Computed values

| Formula | Symmetry | Case | Functional | Lowest Γ-point phonon frequency excluding acoustic modes (imaginary reported as negative) [cm-1] |
|---|---|---|---|---|
| cubic LaAlO3 | Pm-3m | +2% uniaxial strain along [110] | PET-OMAD-S (machine-learned potential) | -79.74 |
| monoclinic GeSiW | Pm | - | PET-OMAD-S (machine-learned potential) | 124.7 |
| tetragonal AlGaSb2 | P-4m2 | -1% biaxial strain in the (001) plane | DFT (PBE) | 59.25 |
| tetragonal SSeSn2 | P4/mmm | - | SevenNet-0 (machine-learned potential) | -121.7 |